Simulation summary

Crystal, System, Method, Remark, Result
"shorted TiC/BaTiO3/TiC ferroelectric capacitor (tetragonal P4mm film, all layers (001)-oriented)", "17 cation planes thick, ending in TiO2, rock-salt TiC strained to fit the film, abrupt single-domain model, at the interface that the polarization points away from", r2SCAN+rVV10, not checked against measurements; the electrode is strained by up to 8.2%, interfacial density of contacts between film Ti and electrode Ti atoms 25.4 per nm²; closest-contact distance d_min from film-side Ti to electrode-side Ti 2.97 Å; avg. film-to-electrode Ti–Ti contact length 2.97 Å
"shorted TiN/BaTiO3/TiN ferroelectric capacitor (tetragonal P4mm film, all layers (001)-oriented)", "16 cation planes thick, ending in TiO2 below and BaO above, rock-salt TiN strained to fit the film, abrupt single-domain model, polarized away from the top interface, at the interface that the polarization points toward", r2SCAN+rVV10, not checked against measurements; the electrode is strained by up to 6.1%, "interfacial density of contacts between film Ti and electrode Ti atoms 25.4 per nm²; closest-contact distance d_min from film-side Ti to electrode-side Ti 2.82 Å; avg. film-to-electrode Ti–Ti contact length 2.85 Å; number of contacts from film Ba to electrode Ti, normalized by interface area 12.7 per nm²; d_min(Ba_film–Ti_electrode) 4.45 Å; average Ba(film)–Ti(electrode) contact distance 4.45 Å"
"shorted TiN/PbTiO3/TiN ferroelectric capacitor (tetragonal P4mm film, all layers (001)-oriented)", "17 cation planes thick, ending in TiO2, rock-salt TiN strained to fit the film, abrupt single-domain model, at the interface that the polarization points toward", r2SCAN+rVV10, not checked against measurements; the electrode is strained by up to 8.1%, interfacial density of contacts between film Ti and electrode Ti atoms 26.6 per nm²; closest-contact distance d_min from film-side Ti to electrode-side Ti 2.76 Å; avg. film-to-electrode Ti–Ti contact length 2.76 Å